Q: What does r²SCAN+rVV10 give for the (0 0 1) surface plane of V₂WSi₆ (vanadium tungsten silicide) (space group C222) (slab thickness = 12.7 Å)?
A: The net spin moment is 0.18 Bohr magnetons per atom.